Task: estimate the DFT-LDA result for GeBi2Sb2S7 (P3m1) (remark: doubtful: it includes the strain energy of another functional's geometry).
Answer: formation energy -0.37 eV/atom

Q: What does PET-OMAD-S (machine-learned potential) give for Cd2Zn2S3Se (P3m1)?
A: The volume is 22.7 Å3/atom.

Task: estimate the DFT (PBEsol) result for CoPtNi (P3m1) (+1.5% uniaxial strain along [11-20]).
Answer: volume 12.4 Å3/atom

Q: What does GW (G0W0@PBEsol) give for cristobalite-type boron orthophosphate ([100] axis strained by +1%, remaining dimensions unchanged)?
A: The calculated electronic band gap is 10.55 eV.